α-cristobalite SiO2(101) with 4.9 single silanols per nm², reaction O-H* + Sn(OMe)4 → O-Sn(OMe)3* + MeOH (first ligand exchange), 1.63 nm² cell; r2SCAN+rVV10 (remark: not checked against measurements); ΔE_ads of the pre-reaction complex (negative when bound) -1.75 eV; E(separated products) − E(separated reactants) -0.99 eV; final-state energy with the by-product desorbed, referenced to the isolated reactants (best site found) -1.22 eV; reaction energy ΔE_r before product desorption, referenced to the separated reactants -1.84 eV; energy cost of releasing the product molecule from the surface into the gas phase 0.85 eV
slab of Ge(110) whose top-layer atoms are each capped with one H, etch step (*Ge)(*GeH)2Ge• + XeF2(g) → (*Ge)(*GeH)2GeF + XeF(g) (the dangling bond taking F from XeF2), cell area 1.36 nm²; HSE06-D3(BJ)//r2SCAN+rVV10 (remark: not checked against measurements); ΔE_ads prior to reaction (< 0 when bound) -0.31 eV